First-principles data

| Formula | Space group | Case | Method | Lowest q = 0 optical phonon frequency ν_opt (minus sign if imaginary) [cm-1] |
|---|---|---|---|---|
| ruthenium nickel silicide (RuNiSi2) | P4/mmm | - | PBEsol | 127.7 |
| Al3Te2S | P-3m1 | - | SevenNet-l3i5 (machine-learned potential) | 72.25 |
| gallium telluride | - | two-dimensional crystal, in-plane εxx = εyy = -1.2% | PBEsol | 45.01 |
| PtNi2Cu intermetallic | P-6m2 | - | PET-OMat-S (machine-learned potential) | 67.87 |